Calculated properties

Q: What does r²SCAN+rVV10 give for an unsupported 8-cation-layer slab model of the (0001) surface of α-Al₂O₃ (corundum, R-3c) (H₂O adsorbed on both surfaces at 3 per 20 Å² each, indexed to lattice parameters 4.8, 4.8 and 13.0 Å) (remark: not checked against measurements)?
A: The cation layer 1–2 spacing (surface layer = 1, avg. of both sides) is 2.092 Å, the cation layer 2–3 spacing (surface layer = 1, avg. of both sides) is 2.227 Å, the cation layer 3–4 spacing (surface layer = 1, avg. of both sides) is 2.153 Å and the cation layer 4–5 spacing (surface layer = 1, avg. of both sides) is 2.159 Å.

Task: estimate the PBEsol result for C at the Σ13 (510)[001] symmetric tilt grain boundary in fcc Cu (one solute atom per 0.98 nm²) (remark: only its sign in r2SCAN was checked against measurements).
Answer: Rice-Wang change in work of separation per solute atom, solute at its most stable site on either fracture surface (negative if embrittling) -0.12 eV

Task: estimate the HSE06 on r²SCAN geometries result for an In atom (bonded to 6 O at 2.07 to 2.53 Å) in amorphous In-Ga-Zn oxide (In:Ga:Zn = 2:2:1) (defect-free, quenched sample 5) (remark: such values missed their lab check, which had only other elements; a learned potential made the glass).
Answer: C_Q (e²qQ/h) of ¹¹⁵In -118 MHz

Task: estimate the r²SCAN+rVV10 result for the etch step *WOCl2 + *Cl → WOCl3(g) (the W is an adatom, and takes Cl from the terrace) on W(110) with 0.9 Cl/nm² on the terrace (1.13 nm² surface cell).
Answer: ZPE(TS) − ZPE(IS) -0.02 eV

Q: What does HSE06 (relaxed in HSE06) give for an interstitial N2 molecule in amorphous In-Ga-Zn oxide (In:Ga:Zn = 5:1:3) (mean over sites beside voids, Fermi level at the conduction band minimum, against N2 gas) (remark: a learned potential made the glass; not checked against measurements; without dispersion)?
A: The formation energy in charge state 0 is 1.56 eV.

Task: estimate the r2SCAN result for wurtzite Al0.67Sc0.33N with Y on 16.7% of the cation sites ((0001) film at +3% biaxial strain, one quasi-random Al24Sc16Y8N48 cell, single domain) (remark: not checked against measurements).
Answer: elastic tensor component C11 235 GPa, elastic tensor component C12 131 GPa, elastic tensor component C13 119 GPa, elastic tensor component C33 137 GPa and elastic tensor component C44 115 GPa

Task: estimate the LC-ωPBE-D3(BJ)/SMD//B3LYP-D4 result for the aqueous cleavage of the Ge-O bond of Ge(OH)2F-OSiH3 (a cluster model of SiGe's oxide) by HF2⁻ (3 further explicit waters, etchant at 1 mol/L, associative path) (remark: this method missed its lab check).
Answer: overall free-energy barrier ΔG‡ (25 °C, largest climb from the reactants or any earlier minimum) 33.6 kJ mol⁻¹ and log10 of the reaction rate per bond in 1/s from the Eyring equation at 25 °C with 1 M etchant 6.9

Task: estimate the r²SCAN+rVV10 result for a Cl atom (bonded to 3 Ir of the surface) of reacted ClF3 (split into Cl (on Ir) and 3 × F (on Ir)) on bare Ir(111) slab (at a coverage of 0.98/nm²) (remark: other products may be lower).
Answer: Cl–Ir bond length to the surface 2.45 Å and perpendicular height above the outermost heavy atom of the adsorbate-free substrate 1.8 Å

Task: estimate the rev-vdW-DF2 result for the band of the Zr-F stretch of F bonded to two Zr (mixed with the antisymmetric Zr-F stretch of F bonded to three Zr; skeletal bend at Zr bonded to five F and three O; 6 modes per cell) on fluorinated monoclinic ZrO2(-111), with 18.0 F per nm² (cell area 1.3 nm²) (remark: such values missed their lab check in r2SCAN+rVV10; less sure, as it couples to atoms that were held).
Answer: intensity-weighted band center in the harmonic approximation 523 cm⁻¹

Q: What does r²SCAN+rVV10 give for C on Ga's site in zinc-blende GaSb (F-43m)?
A: The C–Sb nearest-neighbour bond length for charge 0 is 2.33 Å, the magnitude of the C displacement from its lattice site for defect charge 0 is 0.05 Å, the C–Sb nearest-neighbour bond length for charge -1 is 2.33 Å and the magnitude of the C displacement from its lattice site for defect charge -1 is 0.09 Å.

Task: estimate the PBEsol ΔSCF on r²SCAN+rVV10 geometries result for an Al atom (bonded to 3 Cl, and to Al of the surface) of intact adsorbed AlCl3 on bare Al(111) slab (at a coverage of 0.91/nm²) (remark: not checked against measurements).
Answer: aluminum 2p3/2 core-electron binding energy shift (ΔCEBE) from Al bonded to 3 Cl in gaseous AlCl₃, after addition of the work function of the surface without adsorbate -4.39 eV

Task: estimate the r²SCAN+rVV10 result for a polar o-phase (Pca21) HfO₂ (011) film with 4 layers of metal ions and vacuum on both sides (bare slab, polar direction along c) (remark: the same calculation in HSE06 missed its lab check; it may have no barrier to the lower form; only metastable; the k-mesh can miss a band edge).
Answer: depth of the bulk valence band maximum below the vacuum level of the positive polar face 6.29 eV and ionisation energy I from bulk Ev at the surface with negative bound charge 6.97 eV